[GGA-PBEsol] ordered InAs0.25Sb0.75 (C2/m, no. 12): lowest zone-center optical phonon frequency (negative if imaginary) = 50.17 cm-1
[HSE12] NiAg2Al5(11-20) surface (R3m, no. 160), film thickness 4.3 Å: computed E_gap = 0.0 eV
[r2SCAN+D3(BJ)-ATM+SOC] Cu4GaGe (C2/m, no. 12), neutral V(Ga), 24-atom simulation cell: density of states N(E) averaged over approximately EF ± 0.4 eV = 0.278 states/eV per atom
[r2SCAN+rVV10] AgCu15Al4 (P4/mmm): density of states N(E) averaged over approximately EF ± 0.4 eV = 0.299 states/eV per atom
[PBEsol+DMFT] Rh7Ni (Fm-3m): max. long-lived d moment (PM state) = 0.348 μB, instantaneous d-shell moment (maximum over sites) = 1.337 μB
[GGA-PBEsol] RhAg8 (I4/mmm, no. 139), neutral V(Ag) (next to 10 Ag and 2 Rh), Rh-rich environment, 27 atoms per supercell: energy of formation = 1.4 eV
[HSE06] Ba2Sr2Sb2O (I4/mmm, no. 139): computed width of the largest electronic gap close to EF = 1.136 eV, computed gap between the highest occupied and lowest unoccupied levels = 1.136 eV
[GGA-PBEsol] TiRuIrSn (Imm2, no. 44): bulk elastic modulus = 231 GPa
[PBEsol+DMFT] FeCo3B4 (Cmc21): max. long-lived d moment (PM state) = 0.434 μB, instantaneous d-shell moment (maximum over sites) = 1.727 μB, mass enhancement factor = 1.421
[HSE06] ilmenite lithium niobate, In(Nb), 1 out of 8: lattice constant a = 5.221 Å, lattice constant c = 14.40 Å, average nearest-neighbor distance at the 6-coordinate dopant site = 2.142 Å, volume change per atom = 1.660 %
[GGA-PBEsol] Rh4Pt5, film with its surfaces parallel to the (110) planes, parent-cubic {100} orientation, thickness of about 12 Å, with replacement of the outermost platinum by iridium: average distance from each atom to its closest neighbor = 2.642 Å, vertical distance between the top and bottom atoms = 9.511 Å, first-neighbor distance from a substitutional site to the film's host atoms = 2.585 Å
[HISS] BaCaCdAs2(100) surface (Cmc2_1, no. 36), film thickness 4.4 Å: computed minimum vertical band gap = 1.344 eV
[GGA-PBEsol] CeMnSi (P4/nmm): density of states N(E) averaged over approximately EF ± 0.4 eV = 1.981 states/eV per atom
[GGA-PBEsol] Rb3LaCl6 (R-3), Ba substituting for La, 1 in 4: M_tot per cell = 1 μB, largest local magnetic moment (spin contribution) = 0.122 μB
[HISS] GaSF, I(S) in a sheet, 1 out of 12 (remark: doubtful): M_tot per cell = 1 μB
[r2SCAN+SOC] ScRhPt2 (P4/mmm, no. 123), neutral V(Sc), 32-atom simulation cell: density of states N(E) averaged over approximately EF ± 0.4 eV = 0.821 states/eV per atom
[r2SCAN+rVV10] InGa4AlSb6 (P2, no. 3), neutral V(Sb) (next to 4 Ga), 24-atom simulation cell (remark: doubtful): M_tot per cell = 0.251 μB, largest local magnetic moment (spin contribution) = 0.021 μB
[HSEsol] Cs2ZrCl4Br2(100) surface (C2/m, no. 12), film thickness 12.8 Å: computed minimum vertical band gap = 4.526 eV
[HSE06] Zn7S4Te3 (R3m, no. 160), I(Te) (site 1 of 3), 1 out of 9: computed gap between the highest occupied and lowest unoccupied levels = 0.000 eV
[PET-OMat-S (machine-learned potential)] Ca3Ga2Ge2(100) surface (Immm, no. 71), film thickness 10.1 Å: γ_surf = 0.9 J/m2
[PET-MAD-S 1.6 (machine-learned potential)] CaPtGa (P-6m2, no. 187) (remark: without LO-TO splitting): top zone-centre optical mode = 219 cm-1
[HISS] Ta6VMo5C2N6 (Cm, no. 8), two solute atoms near each other (remark: doubtful: it includes the strain energy of another functional's geometry): energy change ΔE on forming the pair from isolated defects = -0.907 eV
[MGGAC] NaLi4NBr2(11-20) surface (R-3m, no. 166), film thickness 9.5 Å: electron affinity = 1.3 eV
[MGGAC] Zr6IrSb2 (P31m), neutral Sb-on-Zr antisite (14-fold site), 27-atom cell: density of states N(E) averaged over approximately EF ± 0.4 eV = 0.655 states/eV per atom
[r²SCAN] FeGaGe (Fddd): density of states N(E) averaged over approximately EF ± 0.4 eV = 0.433 states/eV per atom, spin polarisation in the vicinity of the Fermi level = -12.95 %, largest local magnetic moment (spin contribution) = 1.844 μB
[vdW-DF] Fe5Co7Pt2 (C2/m, no. 12), neutral Fe(Co) (next to 6 Co, 7 Fe and 1 Pt), 28-atom simulation cell: density of states N(E) averaged over approximately EF ± 0.4 eV = 0.874 states/eV per atom, spin polarisation in the vicinity of the Fermi level = -58.79 %, M_tot per cell = 53.52 μB, largest local magnetic moment (spin contribution) = 2.813 μB
[MS-B86bl] FrRb3Se2 (P-4m2, no. 115), neutral V(Rb) (site 1 of 3), 24-atom simulation cell: computed width of the largest electronic gap close to EF = 2.313 eV, computed gap between the highest occupied and lowest unoccupied levels = 0.000 eV
[HISS] Sr2RuCuO6 (I4/m, no. 87): density of states N(E) averaged over approximately EF ± 0.2 eV = 0.111 states/eV per atom, spin polarisation in the vicinity of the Fermi level = 63.20 %, largest local magnetic moment (spin contribution) = 1.800 μB
[PET-OMat-S (machine-learned potential)] YTi2Al4 (I4/mmm, no. 139): single-crystal elastic constant C44 = 54.37 GPa, ν (Hill average) = 0.268, isotropic aggregate VP = 6.155 km/s, transverse acoustic velocity vT in polycrystalline form = 3.466 km/s, Debye temperature from elastic constants = 435.0 K
[r2SCAN+rVV10] Ti3FePd12 (P-6m2, no. 187), neutral Fe(Ti) (site 2 of 2), 48-atom cell, chemical potentials of the pure elements: energy of formation = 2.3 eV
[PBEsol+SOC] uranium borocarbide (UBC) (Cmcm, no. 63), (100) facet, film thickness 5.4 Å: density of states N(E) averaged over approximately EF ± 0.2 eV = 1.682 states/eV per atom
[r²SCAN] RaFeTeO6 (P312, no. 149), neutral F(i), 27-atom simulation cell: M_tot per cell = 7 μB, largest local magnetic moment (spin contribution) = 1.971 μB